First-principles data

FrLiCl2 (#119)
functional: r2SCAN+rVV10
ρ_calc: 4.45 g/cc

Lu4Ta2O11 (Cm)
functional: r2SCAN
ρ_calc: 10.05 g/cc
formation energy with respect to competing phases: 31 meV atom⁻¹
cohesive energy E_c: 7.39 eV per atom

LiGd4O2N3 (C2/m)
functional: r2SCAN
total magnetic moment per atom: 0.00 μ_B/atom

Hf2I3Br3 (Pmmn)
functional: r2SCAN+D4
ΔE for release of solid I: 1.23 eV per I atom

NaGdF4 (P3)
functional: r2SCAN
remark: the magnetic order is undecided
total magnetic moment per atom: 1.17 μ_B/atom

MoP2O8 (C2)
functional: the learned potential PET-MAD, at its own relaxed structure and not DFT's
MLIP-relaxed volume: 12.75 Å³/atom
formation energy ΔE_f with structures relaxed and evaluated by a machine-learned interatomic potential: -2.161 eV per atom
machine-learned force field energy above the hull of competing phases at MLFF-optimised geometries: 12 meV atom⁻¹

CsCo2F7 (P4/mbm)
functional: r2SCAN
total magnetic moment per atom: 0.00 μ_B/atom

BaCaIrH5 (P4/nmm)
functional: HSE06
calculated electronic band gap: 1.04 eV

HfTe3 (#11)
functional: PBE
ρ_calc: 7.57 g/cc
formation energy with respect to competing phases: 23 meV atom⁻¹
cohesive energy E_c: 4.03 eV per atom
total DOS at the Fermi energy: 0.34 per eV per atom

Pd2IrSb (#225)
functional: r2SCAN
total magnetic moment per atom: 0.00 μ_B/atom

KNiSn3 (#221)
functional: r2SCAN
ΔH_f: 0.06 eV per atom

ScBe3B2 (#191)
functional: r2SCAN
ρ_calc: 2.84 g/cc
formation energy with respect to competing phases: 369 meV atom⁻¹
cohesive energy E_c: 4.73 eV per atom
total DOS at the Fermi energy: 0.29 per eV per atom